Simulation summary

HSE06 predicts that Zn2MgCaBa2Se6 in C2/m, monoclinic (remark: doubtful: it includes the strain energy of another functional's geometry) has a ΔH_mix relative to BaCaZnSe3 (Cmcm) and BaMgZnSe3 (Cmcm) of -2.102 meV/atom.